## Ca3AsClBr2 in No. 123
LDA results
isotropic shear modulus μ (Hill approximation): 27.29 GPa
Young's modulus (Voigt–Reuss–Hill average): 67.82 GPa
C11: 108.3 GPa
C12: 13.64 GPa
C13: 11.98 GPa

## Cd2SnGeP2Sb2 in C2
PET-OMat-S (machine-learned potential) results
isotropic shear modulus μ (Hill approximation): 20.97 GPa
Young's modulus (Voigt–Reuss–Hill average): 54.36 GPa
Poisson's ratio (Voigt–Reuss–Hill average): 0.296
aggregate compressional wave velocity V<sub>P</sub>: 3.765 km/s
v<sub>t</sub> (polycrystal): 2.026 km/s
elastic Debye temperature θ<sub>D</sub>: 218.4 K

## AlFe<sub>2</sub>GaRh<sub>2</sub>Ti<sub>2</sub> in P-4m2, no. 115
r²SCAN results
isotropic shear modulus μ (Hill approximation): 128.2 GPa
Young's modulus (Voigt–Reuss–Hill average): 320.6 GPa
C11: 386.3 GPa
C12: 124.1 GPa
C13: 131.8 GPa

## Hf<sub>3</sub>NiPt<sub>2</sub>Si<sub>3</sub> in Imm2, no. 44
PET-OMat-S (machine-learned potential) results
isotropic shear modulus μ (Hill approximation): 76.50 GPa
Young's modulus (Voigt–Reuss–Hill average): 194.5 GPa
Poisson's ratio (Voigt–Reuss–Hill average): 0.271
aggregate compressional wave velocity V<sub>P</sub>: 4.708 km/s
v<sub>t</sub> (polycrystal): 2.637 km/s
elastic Debye temperature θ<sub>D</sub>: 333.9 K

## Co4Ni3Pd in P2/m
EAM (force field) results
isotropic shear modulus μ (Hill approximation): 62.87 GPa
Young's modulus (Voigt–Reuss–Hill average): 168.2 GPa
Poisson's ratio (Voigt–Reuss–Hill average): 0.338
aggregate compressional wave velocity V<sub>P</sub>: 5.269 km/s
v<sub>t</sub> (polycrystal): 2.607 km/s
elastic Debye temperature θ<sub>D</sub>: 384.6 K

## FeMn<sub>3</sub>Pt<sub>4</sub> in P4/mmm, no. 123
PET-OMat-S (machine-learned potential) results
remark: not the ground state
isotropic shear modulus μ (Hill approximation): 74.50 GPa
Young's modulus (Voigt–Reuss–Hill average): 194.2 GPa
C11: 271.5 GPa
C12: 85.95 GPa
C13: 132.0 GPa
C33: 241.6 GPa

## WRe4Al in F-43m
MACE-MPA-0 (machine-learned potential) results
isotropic shear modulus μ (Hill approximation): 84.42 GPa
Young's modulus (Voigt–Reuss–Hill average): 233.6 GPa
C11: 406.3 GPa
C12: 297.9 GPa
C44: 113.7 GPa
Poisson's ratio (Voigt–Reuss–Hill average): 0.384

## FeAlGe in I4mm
SevenNet-0 (machine-learned potential) results
isotropic shear modulus μ (Hill approximation): 46.37 GPa
Young's modulus (Voigt–Reuss–Hill average): 126.5 GPa
energy relative to the P4/nmm phase: 117.3 meV atom⁻¹
Poisson's ratio (Voigt–Reuss–Hill average): 0.364
aggregate compressional wave velocity V<sub>P</sub>: 5.737 km/s
v<sub>t</sub> (polycrystal): 2.649 km/s